DFT results

ZnPd2Ni4Nb in P-4m2, no. 115 was studied in LAK (remark: doubtful: it includes the strain energy of another functional's geometry), where its E_f equals -0.14 eV atom⁻¹. Ag2CsPS4 in I-42m, no. 121 was studied in PBEsol, where its E_f equals -0.47 eV atom⁻¹. Al5N3O3 in Pmm2, no. 25 was studied in r2SCAN, where its E_f equals -2.34 eV atom⁻¹. SnSi6C2Ge5 in R3m, no. 160 was studied in PET-OMAD-S (machine-learned potential), where its E_f equals 0.25 eV atom⁻¹. Within r2SCAN, InLaS2 in R-3m, no. 166 is found to have an E_f of -1.64 eV atom⁻¹. Al4In3As4P3 in R3m, no. 160 was studied in SevenNet-0 (machine-learned potential), where its E_f equals -0.39 eV atom⁻¹. Within HSE06, InAgTeSe in P1, no. 1 (P1 ordering, 58% unlike pairs) is found to have an E_f of -0.48 eV atom⁻¹. Within r2SCAN, AlCoRuMo in Pmmm, no. 47 is found to have an E_f of -0.24 eV atom⁻¹.